Calculated properties

Task: estimate the DFT-r2SCAN result for Ti2ReNi (space group Fm-3m, No. 225).
Answer: volume 14.2 Å³/atom

Q: What does r²SCAN+U give for Co2CrTaO6 (space group R3)?
A: The volume is 10.6 Å³/atom.

Q: What does DFT-PBE give for TlFeF4 (space group I41/a)?
A: The volume is 19.4 Å³/atom.

Task: estimate the DFT-r2SCAN result for PaIrGe (space group Pnma, No. 62).
Answer: volume 19.1 Å³/atom

Task: estimate the DFT-r2SCAN result for RuRh4Ga2As (space group Pbam, No. 55).
Answer: volume 13.8 Å³/atom

Task: estimate the DFT-r2SCAN result for K3CrAs2 (space group Ibam, No. 72).
Answer: volume 31.6 Å³/atom

Q: What does r²SCAN+rVV10 give for AgVOF5 (space group Imm2, No. 44)?
A: The volume is 13.5 Å³/atom.

Task: estimate the r²SCAN+U result for Cs3CoFeO5 (space group P21/m).
Answer: volume 22.1 Å³/atom